DFT results

Compound; Symmetry; Case; Method; Result
hexagonal Sc5 Te3; P6_3/mcm; (10-11) surface; DFT-r2SCAN; work function 3.08 eV
β-CsBiS2; P21/c; -; r²SCAN+rVV10; net spin moment 0.00 Bohr magnetons per atom
CsAu2Bi2; C2/m; -; r²SCAN+rVV10; V/N 30.2 Å³/atom
rhombohedral C2 Ti2 Zr1; R-3m; -; DFT (LDA); V/N 12.8 Å³/atom